{"formula": "STi", "sg": "P63/mmc", "case": "under 3 GPa pressure", "xc": "DFT-HSE06", "average Fermi velocity [10⁵ m/s]": 3.282}
{"formula": "AlAu2Zr", "sg": "Fm-3m", "xc": "LDA (VWN)+SOC", "remark": "doubtful", "average Fermi velocity [10⁵ m/s]": 6.575}
{"formula": "BaPbRhSr", "sg": "R3m", "xc": "DFT-r2SCAN", "remark": "doubtful", "average Fermi velocity [10⁵ m/s]": 3.166}
{"formula": "CuIn2Sb", "sg": "Amm2", "xc": "DFT-HSE06", "average Fermi velocity [10⁵ m/s]": 8.034}
{"formula": "ZnNiN", "sg": "P4/mmm", "xc": "DFT (LDA)", "average Fermi velocity [10⁵ m/s]": 2.925}
{"formula": "Ag2IrNi", "sg": "I4/mmm", "xc": "DFT-r2SCAN", "average Fermi velocity [10⁵ m/s]": 2.332, "spin polarization around the Fermi energy [%]": -69.98, "maximum spin magnetic moment on a single atom [μB]": 0.796}
{"formula": "B2HfW", "sg": "Amm2", "xc": "DFT-PBEsol", "remark": "doubtful", "average Fermi velocity [10⁵ m/s]": 4.847}
{"formula": "Sr3Ga", "sg": "P4/mmm", "xc": "DFT (LDA)", "remark": "doubtful", "average Fermi velocity [10⁵ m/s]": 3.157}
{"formula": "ZrPo", "sg": "P63/mmc", "xc": "DFT-PBEsol", "average Fermi velocity [10⁵ m/s]": 1.761}
{"formula": "BaAu2", "sg": "P6/mmm", "xc": "DFT-PBEsol", "remark": "doubtful", "average Fermi velocity [10⁵ m/s]": 7.015}
{"formula": "AgIn2Zn", "sg": "R-3m", "case": "+2.4% (0001) biaxial strain", "xc": "TM", "remark": "doubtful", "average Fermi velocity [10⁵ m/s]": 9.453}
{"formula": "CuInSb", "sg": "I4mm", "case": "constrained to the AgInSb lattice", "xc": "r2SCAN+SOC", "remark": "doubtful", "average Fermi velocity [10⁵ m/s]": 8.378}
{"formula": "ordered GaTe0.5S0.5", "sg": "P4/mmm", "xc": "DFT-r2SCAN", "remark": "doubtful", "average Fermi velocity [10⁵ m/s]": 9.319}
{"formula": "Hf2InN", "sg": "R-3m", "case": "ε = +2% along [11-20], all other strain components zero", "xc": "DFT-PBEsol", "remark": "doubtful", "average Fermi velocity [10⁵ m/s]": 4.327}
{"formula": "Mn2CoPd", "sg": "P4/mmm", "xc": "DFT (LDA)", "remark": "doubtful", "average Fermi velocity [10⁵ m/s]": 3.178}
{"formula": "CW", "sg": "P63/mmc", "xc": "DFT-r2SCAN", "remark": "doubtful", "average Fermi velocity [10⁵ m/s]": 3.670}